## fcc copper(111) electrodes sandwiching roughly 15 Å of melt-quenched TiN, energetically lowest of 3 small configurations, bottom layer first, close-packed directions parallel, twinned leads
r2SCAN + Landauer transport results
remark: this method missed its lab check on sharp joins of pure metals; a learned potential made the glass; the film is partly ordered
Sharvin-corrected specific resistance: 4.85 fΩ m²
mean reflection coefficient for electrons: 84.4 %
Landauer conductance per unit cross-sectional area: 0.1741 ×10¹⁵ S/m²

## Rh2Si-terminated MnP-type RhSi(101) / 7.7 Cl atoms per nm² / Rh2Si-terminated MnP-type RhSi(101) junction, from the lower lead upward, close-packed rows aligned, the leads mutually twinned
r2SCAN + Landauer transport results
remark: this method missed its lab check on sharp joins of pure metals; an idealized interface; sensitive to the cell, as the crystal has few channels
Sharvin-corrected specific resistance: 13.5 fΩ m²
mean reflection coefficient for electrons: 71.0 %
Landauer conductance per unit cross-sectional area: 0.05276 ×10¹⁵ S/m²

## rock-salt ZrN(001) / bcc Mo(110) junction, stack order bottom → top, 4:6 coincidence-lattice match, strained by at most 1.5%, twist angle 11° between consecutive crystals' close-packed rows
r2SCAN + Landauer transport results
remark: this method missed its lab check on sharp joins of pure metals; an idealized interface
Sharvin-corrected specific resistance: 1.86 fΩ m²
mean electron reflection coefficient for incidence from the bottom ZrN layer: 65.7 %
mean electron reflection probability for incidence from the upper Mo: 68.9 %
Landauer conductance per unit cross-sectional area: 0.3624 ×10¹⁵ S/m²

## asymmetric 43.2° grain boundary (5 -8 4)/(-10 -2 1) (Σ35) in L12 Al3Sc
r2SCAN + Landauer transport results
remark: this method missed its lab check on pure metals' clean boundaries; a form of nearly equal energy has another resistance
Sharvin-corrected specific resistance: 1.85 fΩ m²
⟨R⟩ for electrons impinging from the (5 -8 4) grain: 50.5 %
⟨R⟩ for electrons impinging from the (-10 -2 1) grain: 52.4 %
Landauer conductance per unit cross-sectional area: 0.2779 ×10¹⁵ S/m²